DFT results

1. Hf6V2Ge (space group P1): r2SCAN (remark: the magnetic order is undecided) net moment 0.03 μB per atom
2. Cu₂SiS₃ (space group Imm2): AFQMC on cohesion (with the RPA's size correction) cohesive energy by AFQMC 4.10 eV per atom, share of the cohesive energy that comes from correlation 48 %
3. Cs2Mg3Te4 (space group Ibam): r²SCAN+rVV10 shear modulus 12 GPa, Young's modulus 29 GPa
4. CaCr6Sn (space group P21/m): r2SCAN net moment 0.00 μB per atom
5. Ga₅C (space group C2): r2SCAN density 5.68 g/cm³, energy above competing phases 29 meV/atom, cohesive energy 3.61 eV/atom, states at Fermi level 0.13 per eV per atom
6. InMo₃N₅ (space group Cmcm): r2SCAN net moment 0.00 μB per atom
7. Cr₂GaGe (space group Pmm2): r2SCAN volume 16.5 Å³ per atom
8. Ti₄Si (space group P-1): r2SCAN net moment 0.00 μB per atom
9. Bi2FeO5 (space group P1): r²SCAN+U+rVV10 (remark: the magnetic order is undecided) net moment 0.17 μB per atom
10. CuTiTeO₅ (space group P-1): r²SCAN+rVV10 largest atomic moment 0.61 μB, magnetisation 0.00 T, lead of parallel spins over the best other order -51 meV per magnetic atom
11. Li₂Ni₂(SO₄)₃ (space group C2/c): r²SCAN+U energy of formation -1.70 eV per atom
12. LaNb₃Ga₂B₄ (space group P2/c), ISPIN = 1: r2SCAN energy of formation -0.79 eV per atom